According to LDA, the (010) facet of N2 O1 Zr8 (C2/m) (3.8 Å film) has a DOS within ~0.2 eV of E<sub>F</sub> of 1.151 states/eV per atom.
According to PBEsol, the neutral Mg vacancy in Hf1 Mg1 N4 Sc2 (P2/m) (32-atom cell) has a DOS within ~0.4 eV of E<sub>F</sub> of 0.278 states/eV per atom.
According to PET-OMat-S (machine-learned potential), Hf2Ta3VC6 (C2/m) has a bulk modulus K of 267 GPa.
At the WC level, substitutional I on the Se site (site 2 of 3) in Pb7 S4 Se3 (P1) (1 in 6) (remark: doubtful: it includes the strain energy of another functional's geometry) shows an energy of substitution of 0.68 eV.
At the r²SCAN level, Ag3 Ba1 Ca1 O6 Sr1 (Cm) shows an average distance between Sr and its 8 nearest neighbours of 2.713 Å and an average distance between Ca and its 8 nearest neighbours of 2.648 Å.
At the r²SCAN level, the neutral Cu interstitial in ordered In<sub>0.2</sub>Al<sub>0.8</sub>As<sub>0.8</sub>Sb<sub>0.2</sub> (R3m) (40-atom cell, from the pure elements) shows an energy of formation of 1.84 eV.
According to r²SCAN, At7 I1 Pb4 (Cm) has a directionally averaged hole effective mass (harmonic mean) of 0.600 m_e.
According to r²SCAN, the (100) facet of Ag2 Au6 In1 (C2/m) (8.7 Å film) has an average nearest-neighbor distance ⟨d<sub>NN</sub>⟩ of 2.802 Å, a film thickness t from the outermost nuclear positions of 7.210 Å and a minimum atomic pair distance r<sub>min</sub> of 2.761 Å.
At the HSE06 level, the (11-20) surface of TiMoC (R3m) (9.1 Å film) shows a vacuum work function of 3.30 eV.
At the PBE0@PBE level, the (11-20) surface of MgBeSe2 (P3m1) (5.8 Å film) shows a computed energy gap of 4.48 eV.
At the HISS level, the (100) surface of YScAg4 (Cmmm) (7.6 Å film) shows a DOS within ~0.2 eV of E<sub>F</sub> of 0.595 states/eV per atom.
At the PBEsol level, IrO2 (P42/mnm) shows a formation energy per atom of -0.88 eV/atom. In experiments on it, the formation enthalpy is -57.7 kcal/mol (TiO2 type, 298 K).
At the mBEEF level, substitutional Sb on the As site (6-fold site) in As2 S1 Se2 (C2/m) (1 in 12) (remark: doubtful: it includes the strain energy of another functional's geometry) shows an energy of substitution of -0.17 eV.
According to r²SCAN, the neutral S vacancy in La3 S2 Se1 (P-3m1) (24-atom cell) has a DOS within ~0.4 eV of E<sub>F</sub> of 0.582 states/eV per atom.
According to GAM, Cu3 Li1 (R-3m) has a DOS within ~0.4 eV of E<sub>F</sub> of 0.305 states/eV per atom.
At the r²SCAN+rVV10 level, the neutral W vacancy (next to 4 Se and 2 Te) in ordered TaWSe<sub>3.5</sub>Te<sub>0.5</sub> (Pm) (24-atom cell, from the pure elements) shows an energy of formation of 2.49 eV.
At the BEEF-vdW level, Ga1 Sb2 Zr6 (P-62m) shows a formation energy per atom of -0.62 eV/atom.
According to PBEsol+U, substitutional Mn on the Cr site in Au1 Cr1 F6 (R-3) (1 in 4) has a net magnetic moment of the simulation cell (spin only) of 5 μ_B and a maximum site-projected spin moment of 2.893 μ_B.
At the r²SCAN level, substitutional Ir on the Co site in Co1 Fe6 Ge1 (P4/mmm) (1 in 4) shows an energy of substitution of 0.05 eV.
At the HISS level, Na2 O3 S1 (P-3) shows a computed largest spacing between adjacent energy levels near the Fermi level of 7.196 eV and a computed energy gap between occupied and unoccupied states of 7.196 eV.
At the PBEsol level, As1 N2 P1 V4 (P-6m2) shows a formation energy per atom of -0.97 eV/atom.
According to r²SCAN, substitutional Cu on the Rh site (site 1 of 2) in Co13 Rh3 (P-6m2) (1 in 9) has an a-axis lattice constant of 5.070 Å, a lattice constant c of 8.215 Å, a mean dopant–neighbour distance over the 12 closest atoms of 2.523 Å and a relative change in mean atomic volume of -0.577 %.
According to HSE06, Ga substituting for Si in PtSi2 (Pnnm) (1 in 16) has an energy of substitution of 0.21 eV.
At the GAM level, B substituting for P (site 2 of 2) in Ta5As2P3 (P-6m2) (1 in 9) shows a DOS within ~0.4 eV of E<sub>F</sub> of 0.359 states/eV per atom.
According to PBEsol+SOC, Cd substituting for Pd in L12 TiPd3 (Pm-3m) (1 in 24) has an energy of substitution of 1.56 eV.
According to PBEsol, As1 Br6 K1 Li2 (R-3) has a cell volume per atom of 30.1 Å³ per atom.
According to PBEsol, a neutral Ag antisite on the Sb site in Ag1 Ba3 O9 Sb2 (P-3m1) (45-atom cell, from the pure elements) (remark: doubtful: a missing or small moment may come from starting with too little spin, or none) has an energy of formation of 4.74 eV.
According to MS-PBEl, Sr3RuC4 (C2/m) has a DOS within ~0.2 eV of E<sub>F</sub> of 0.133 states/eV per atom.
At the HSE06+SOC level, substitutional Zr on the Mg site in C1 Mg1 N2 (R-3m) (1 in 16) shows a computed largest spacing between adjacent energy levels near the Fermi level of 3.448 eV, a computed energy gap between occupied and unoccupied states of 1.475 eV, a net magnetic moment of the simulation cell (spin only) of 1.996 μ_B, a maximum site-projected spin moment of 1.124 μ_B and a maximum absolute local orbital moment of 0.045 μ_B.
At the LDA level, substitutional Zn on the Mg site in La1 Mg1 Ni2 P2 (P-3m1) (1 in 4) shows a DOS within ~0.4 eV of E<sub>F</sub> of 0.466 states/eV per atom.
According to LDA, neutral interstitial C in C2 N3 Nb3 Ta2 (P3m1) (40-atom cell, from the pure elements) (remark: doubtful: it includes the strain energy of another functional's geometry) has an energy of formation of 0.66 eV.
According to HSE06, Ge2 Pd5 Y2 (P4/mmm) (remark: doubtful: it includes the strain energy of another functional's geometry) has a formation energy per atom of -1.03 eV/atom.